Simulation summary

DFT-r2SCAN run on La5RuSn2 (Pbam, no. 55), (110) surface plane, top layer half a layer of La, then Sn finished: E_vac − EF = 2.77 eV
DFT-r2SCAN run on cubic perovskite SrNbO3 (Pm-3m), (100) surface, ending in half a plane of SrO over NbO2 finished: E_vac − EF = 2.50 eV